Simulation summary

## gaseous RuOBr3, name: tribromooxoruthenium
binary-encounter-Bethe (BEB) theory on Hartree-Fock orbitals with an ωB97M-V threshold results
remark: not checked against measurements; Hartree-Fock's electronic state may differ from DFT's
total electron-impact ionization cross section at 70 eV: 16.3 Å²
total electron-impact ionization cross section at 100 eV: 15.7 Å²
total electron-impact ionization cross section at 200 eV: 12.4 Å²
total electron-impact ionization cross section at 500 eV: 7.23 Å²
total electron-impact ionization cross section at 1000 eV: 4.38 Å²

## single-silanol-terminated (101) surface of α-cristobalite SiO2 with a hydroxyl density of 4.9 nm⁻², etch step (*O)3Si(SH) + HCl(g) → (*O)2SiCl(SH) + *OH (HCl breaking the Si-O back bond), 1.63 nm² slab model
transition-state theory on r2SCAN+rVV10 results
remark: this method missed its lab check on barriers
log10 of the elementary-step rate per free surface site in s⁻¹ from the gas at p = 1 Torr and T = 25 °C: -21.9
log10 of the elementary-step rate per free surface site in s⁻¹ from the gas at p = 1 Torr and T = 250 °C: -11.5
log10 of the elementary-step rate per free surface site in s⁻¹ from the gas at p = 1 Torr and T = 600 °C: -5.9
common logarithm of the rate coefficient in s⁻¹ for crossing the barrier from the adsorbed state at 25 °C: -17.9
common logarithm of the rate coefficient in s⁻¹ for crossing the barrier from the adsorbed state at 250 °C: -4.8
common logarithm of the rate coefficient in s⁻¹ for crossing the barrier from the adsorbed state at 600 °C: 2.1

## m-ZrO2 (010) slab in vacuum (P21/c, 6 cation layers), 2×1 lateral cell, bare surfaces
one-shot HSE06 on r2SCAN+rVV10 orbitals and geometries results
remark: not checked against measurements; the k-mesh can miss a band edge
χ (bulk CBM, two-surface average): 3.50 eV

## interstitial C near the interfaces of SiO2 on 4H-SiC(0001) and (000-1), depth 6.8 Å in 4H-SiC, interface 1, (0001) Si-face 4H-SiC against SiO2, 1 C + 2 Si coordinated (charge +2), 1 C + 3 Si coordinated (charge -2)
HSE06 results
remark: one site in one model
total spin magnetisation in charge state -2: 0.00 Bohr magnetons
closest-neighbor bond length of the C atom, to another C, charge state -2: 1.47 Å
intrinsic atomic orbital (IAO) partial charge of C in charge state -2: -0.90 e

## Si(110) with one H on every top Si atom after H→Br exchange of 2.4 per nm², reaction H(surface) + HBr(g) → Br(surface) + H2(g), A = 1.25 nm² per surface cell
RPBE//r2SCAN+rVV10 results
remark: r2SCAN+rVV10 missed its lab check on metals
ΔE_r averaged over coverage from 0 to this value: -0.56 eV
coverage-averaged reaction energy, 0.8 nm⁻² → this coverage: -0.55 eV

## CO on the bare titanium (0001) surface, not dissociated, surface concentration 0.84E14 cm-2
vdW-DF2 results
remark: the same calculation in r2SCAN+rVV10 missed its lab check
adsorbate binding energy E_b (more negative = stronger binding): -2.84 eV

## N at the coincidence interface of Ir(111) with N-terminated wurtzite AlN(000-1), one solute per 0.77 nm² of interface, lattice-matched at 4:3 surface cells with a 30° twist, mismatch strain of 1% and 1% taken up by AlN
RPBE results
remark: not checked against measurements; an idealized interface, with no sites tried inside the AlN
lowest segregation energy, referenced to an interstitial site in bulk Ir (negative values favour segregation): -1.62 eV

## 4H-SiC, Sb substituting for Si (SbSi), polytype 4H, h site of the Si sublattice, defect charge +1
HSE06 (partly with r2SCAN force constants) + T-matrix results
remark: not checked against measurements; the defect's scattering is probably a little low; a weak resonance can come from the cell's size; from a small supercell, whose images affect the defect strongly
frequency of resonant phonon scattering: 4.9 THz

## [Ag(C2O4)(H2O)2]⁻ anion in water, roughly tetrahedral, singlet, ligand bound by 2 carboxyl O; ligand, in any protonation state: oxalate
B3LYP-D4/C-PCM with no outer waters results
highest ν_harm: 3844 1/cm

## SiO2 on Si0.75Ge0.25(001) strained to the silicon lattice, Si dangling bond (backed by two Si and one Ge, a centre of the Pb family) near the interface, 0.9 Å into the Si0.75Ge0.25 from interface 1, total charge 0, reaction: Si-H + HF → Si-F + H2
r2SCAN + harmonic transition-state theory results
remark: one path at one site in one model; only H's modes are counted; no tunnelling; not checked against measurements
hydrogen/deuterium rate ratio of the forward reaction at 125 °C: 3.4
hydrogen/deuterium rate ratio of the forward reaction at 400 °C: 2.3

## ZrRuSi (P-62m), after r2SCAN structural relaxation
r2SCAN + Boltzmann transport with a constant relaxation time results
remark: this method missed its lab check on Hall coefficients for a constant mean free path; so anisotropic that a polycrystal's value can lie far from the mean
normal Hall coefficient at 295 K (low field along a, negative for n-type conduction): -1.03 ×10⁻¹⁰ m³/C
initial slope dρ_H/dB of the ordinary Hall resistivity at 295 K for B ∥ c (negative if electron-like): -7.03 ×10⁻¹⁰ m³/C
orientation-averaged normal Hall coefficient at 295 K (low field, negative for n-type conduction): -3.03 ×10⁻¹⁰ m³/C

## amorphous indium-gallium oxide (3:1 In:Ga), O atom (bonded to 1 In and 2 Ga; 3.07 Å from the defect) at interstitial H (charge -1; as a hydroxyl; nearest metals In at 2.6 Å, Ga at 2.6 Å, In at 2.8 Å, In at 2.8 Å and In at 3.1 Å)
r2SCAN results
remark: such values missed their lab check; a learned potential made the glass; it may ionize in a larger cell; metals trap two of the electrons, and in HSE06 such forms are almost never as stable as charge +1; includes a lasting rearrangement of the glass
C_Q(¹⁷O): 5.02 MHz
EFG tensor asymmetry: 0.73